- AlTa2C in P63/mmc, #194, vacancy-mediated In diffusion, on Al's site, paired with a vacancy of Al: r²SCAN (remark: this method missed its lab check; diffusion in real samples may be far faster) activation energy of diffusion with equilibrium vacancies (against bulk Al) 3.48 eV
- TaC in Fm-3m, #225, vacancy-mediated Hf diffusion, on Ta's site, paired with a vacancy of Ta, rich limits set by the pure elements or spontaneous vacancies, ignoring other compounds: PBEsol on r2SCAN geometries (remark: the same calculation in r2SCAN missed its lab check; diffusion in real samples may be far faster) activation energy of diffusion with equilibrium vacancies (Ta-rich) 8.99 eV, activation energy of diffusion with equilibrium vacancies (C-rich) 8.56 eV
- ZrN in Fm-3m, La migration by the vacancy mechanism, on Zr's site, paired with a vacancy of Zr, rich limits set by the pure elements or spontaneous vacancies, ignoring other compounds: optB86b-vdW on r2SCAN geometries (remark: the same calculation in r2SCAN missed its lab check; diffusion in real samples may be far faster) activation energy of diffusion with equilibrium vacancies (Zr-rich) 7.02 eV, activation energy of diffusion with equilibrium vacancies (N-rich) 4.20 eV
- NbN in P-6m2, #187, vacancy-mediated Sn diffusion, on N's site, paired with a vacancy of N, rich limits set by the pure elements or spontaneous vacancies, ignoring other compounds: r²SCAN (remark: this method missed its lab check; an upper bound; diffusion in real samples may be far faster) activation energy of diffusion with equilibrium vacancies (Nb-rich) 5.52 eV, activation energy of diffusion with equilibrium vacancies (N-rich) 8.18 eV
- MoP in P-6m2, #187, vacancy-mediated Os diffusion, on Mo's site, paired with a vacancy of Mo, rich limits set by the pure elements or spontaneous vacancies, ignoring other compounds: r²SCAN (remark: this method missed its lab check; a structure wasn't relaxed in its final electronic state; diffusion in real samples may be far faster) activation energy of diffusion with equilibrium vacancies (Mo-rich) 6.03 eV, activation energy of diffusion with equilibrium vacancies (P-rich) 4.62 eV
- CuAl2 in I4/mcm, Nb migration by the vacancy mechanism, on Al's site, paired with a vacancy of Al, rich limits set by the pure elements or spontaneous vacancies, ignoring other compounds: RPBE on r2SCAN geometries (remark: the same calculation in r2SCAN missed its lab check; diffusion in real samples may be far faster) activation energy of diffusion with equilibrium vacancies (Cu-rich) 1.78 eV, activation energy of diffusion with equilibrium vacancies (Al-rich) 2.00 eV
- MoC in P-6m2, #187, vacancy-mediated La diffusion, on Mo's site, paired with a vacancy of Mo, rich limits set by the pure elements or spontaneous vacancies, ignoring other compounds: r²SCAN (remark: this method missed its lab check; diffusion in real samples may be far faster) activation energy of diffusion with equilibrium vacancies (Mo-rich) 7.61 eV, activation energy of diffusion with equilibrium vacancies (C-rich) 7.18 eV
- Al2Pt in Fm-3m, #225, vacancy-mediated Na diffusion, on Al's site, paired with a vacancy of Al, rich limits set by the pure elements or spontaneous vacancies, ignoring other compounds: r²SCAN (remark: this method missed its lab check; diffusion in real samples may be far faster) activation energy of diffusion with equilibrium vacancies (Pt-rich) 1.69 eV, activation energy of diffusion with equilibrium vacancies (Al-rich) 3.14 eV
- AlMo3 in Pm-3n, #223, vacancy-mediated Ru diffusion, on Mo's site, paired with a vacancy of Mo, rich limits set by the pure elements or spontaneous vacancies, ignoring other compounds: PBEsol on r2SCAN geometries (remark: the same calculation in r2SCAN missed its lab check; an upper bound; diffusion in real samples may be far faster) activation energy of diffusion with equilibrium vacancies (Mo-rich) 6.38 eV, activation energy of diffusion with equilibrium vacancies (Al-rich) 6.06 eV
- TaN in P-6m2, K migration by the vacancy mechanism, on Ta's site, paired with a vacancy of Ta, rich limits set by the pure elements or spontaneous vacancies, ignoring other compounds: RPBE on r2SCAN geometries (remark: the same calculation in r2SCAN missed its lab check; a structure wasn't relaxed in its final electronic state; diffusion in real samples may be far faster) activation energy of diffusion with equilibrium vacancies (Ta-rich) 5.75 eV, activation energy of diffusion with equilibrium vacancies (N-rich) 3.86 eV
- Ru2Al3 in I4/mmm, Mo migration by the vacancy mechanism, on Al's site, paired with a vacancy of Al, rich limits set by the pure elements or spontaneous vacancies, ignoring other compounds: RPBE on r2SCAN geometries (remark: the same calculation in r2SCAN missed its lab check; diffusion in real samples may be far faster) activation energy of diffusion with equilibrium vacancies (Ru-rich) 2.51 eV, activation energy of diffusion with equilibrium vacancies (Al-rich) 3.63 eV
- Ag in Fm-3m, #225, vacancy-mediated Al diffusion, on Ag's site, paired with a vacancy of Ag: optB86b-vdW on r2SCAN geometries (remark: the same calculation in r2SCAN missed its lab check on differences between solutes) activation energy of diffusion with equilibrium vacancies 1.45 eV, activation energy of diffusion at a fixed vacancy concentration 0.50 eV
- AlRh in Pm-3m, #221, vacancy-mediated Au diffusion, on Al's site, paired with a vacancy of Al, rich limits set by the pure elements or spontaneous vacancies, ignoring other compounds: RPBE on r2SCAN geometries (remark: the same calculation in r2SCAN missed its lab check; diffusion in real samples may be far faster) activation energy of diffusion with equilibrium vacancies (Rh-rich) 2.44 eV, activation energy of diffusion with equilibrium vacancies (Al-rich) 4.03 eV
- AlNi in Pm-3m, #221, vacancy-mediated Be diffusion, on Ni's site, paired with a vacancy of Ni, rich limits set by the pure elements or spontaneous vacancies, ignoring other compounds: optB86b-vdW on r2SCAN geometries (remark: the same calculation in r2SCAN missed its lab check; an upper bound; diffusion in real samples may be far faster) activation energy of diffusion with equilibrium vacancies (Ni-rich) 3.33 eV, activation energy of diffusion with equilibrium vacancies (Al-rich) 2.27 eV
- W in Im-3m, #229, vacancy-mediated Sb diffusion, on W's site, paired with a vacancy of W: PBEsol on r2SCAN geometries (remark: the same calculation in r2SCAN missed its lab check on differences between solutes) activation energy of diffusion with equilibrium vacancies 4.84 eV, activation energy of diffusion at a fixed vacancy concentration 1.42 eV
- IrSi in Pnma, #62, vacancy-mediated Cr diffusion, on Ir's site, paired with a vacancy of Ir, axes b < a < c, rich limits set by the pure elements or spontaneous vacancies, ignoring other compounds: RPBE on r2SCAN geometries (remark: the same calculation in r2SCAN missed its lab check; diffusion in real samples may be far faster) activation energy of diffusion with equilibrium vacancies (Ir-rich) 4.35 eV, activation energy of diffusion with equilibrium vacancies (Si-rich) 3.02 eV